DFT results

When Pd solute in MoC (P-6m2) (element-rich limits at μi = μi(pure element) or where a vacancy formation energy reaches zero, other compounds neglected) is calculated with r²SCAN (remark: this method missed its lab check; this route is in doubt), the equilibrium activation energy of diffusion by C vacancies, from its most stable site (Mo-rich) is 7.04 eV and the equilibrium activation energy of diffusion by C vacancies, from its most stable site (C-rich) is 8.33 eV.
We ran RPBE on r²SCAN geometries on Al solute in HfC (Fm-3m) (element-rich limits at μi = μi(pure element) or where a vacancy formation energy reaches zero, other compounds neglected) (remark: the same calculation in r2SCAN missed its lab check) and found that its equilibrium activation energy of diffusion by C vacancies, from its most stable site (Hf-rich) is 3.30 eV and its equilibrium activation energy of diffusion by C vacancies, from its most stable site (C-rich) is 6.67 eV.